Simulation summary

monoclinic ZrO2, N substituting for O next to Sc substituting for Zr, net charge +4, oxygen site of coordination number 3, defect symmetry C1 | PBEsol at r²SCAN's lattice (remark: the structure may be metastable in r2SCAN) | mean bond length d_N–O from the defect N to its 2 nearest O atoms (72-atom host supercell, 1×1×1 k-mesh): 1.394 Å
α-Al2O3 (R-3c), Mg on Al's site next to N on O's site, charge +2, C1 symmetry | DFT-r2SCAN | average N–O bond length over 2 bonds to the defect N: 1.495 Å | defect bond length d_Mg-O (shortest): 1.869 Å | total magnetic moment (spin contribution): 0 Bohr magnetons